First-principles data

Calculations on Sn3TeSe2 (Pnma) (temperature: 300) with Boltzmann equation in PET-MAD, on a structure that the potential relaxed and DFT didn't yield a direction-averaged lattice thermal conductivity at 300 K from the phonon BTE with a machine-learning interatomic potential of 1.32 W/(m·K), a BTE-calculated κ_latt in the direction of easiest heat flow at 300 K (ML interatomic potential) of 2.63 W/(m·K), an isotopically pure mean κL at 300 K (MLIP, BTE) of 1.34 W/(m·K), an average phonon broadening relative to mode frequency at 300 K from the BTE with a machine-learning force field of 1.97 %, a relative coherence contribution to the lattice thermal conductivity at 300 K (BTE, machine-learned potential) of 10.45 % and a τ_4ph⁻¹/τ_tot⁻¹ for heat-carrying phonons at T = 300 K (machine-learned potential, Boltzmann equation) of 15.8 %.

Calculations on Ge2AsSe (R-3m) with r2SCAN yield a ρ_calc of 6.06 g/cc, a formation energy with respect to competing phases of 202 meV per atom, an E_coh per atom of 3.25 eV per atom and a DOS(EF) of 0.53 per eV per atom.